r2SCAN run on CuMnSeS (R3m) finished: nearest-neighbour bond length d(Cu–S) = 2.28 Å, nearest-neighbour bond length d(Cu–Se) = 2.37 Å, nearest-neighbour bond length d(Mn–S) = 2.37 Å
HSE06 run on LiIn2TiCl6 (P-1) finished: size of the largest magnetic moment inside any titanium atomic sphere = 0.82 μ_B
r2SCAN+U run on CsK2PuF6 (R3) finished: nearest-neighbour bond length d(Pu–F) = 2.30 Å, nearest-neighbour bond length d(K–F) = 2.57 Å, nearest-neighbour bond length d(Cs–F) = 2.89 Å
HSE06 run on AgMn(SO4)2 (C2/m) finished: calculated smallest direct band-gap energy E_g,dir = 1.84 eV
r2SCAN run on Au6SnBi (Pmm2) finished: worst-axis ρ_0λ = 18.9 ×10⁻¹⁶ Ω m²
r2SCAN run on Ba3Rh2ZrO9 (P63/mmc) finished: stiffness coefficient c11 = 229 GPa, stiffness coefficient c12 = 92.4 GPa, stiffness coefficient c13 = 92.0 GPa, stiffness coefficient c33 = 269 GPa, stiffness coefficient c44 = 52.2 GPa
r2SCAN run on CrPt6Zn (P4/mmm) finished: magnetization M = 0.00 μ_B/atom
r2SCAN run on Ag2Ta2O7 (Fd-3m) finished: interband imaginary permittivity ε″ at 3 eV = 1.0, interband imaginary permittivity ε″ at 5 eV = 6.8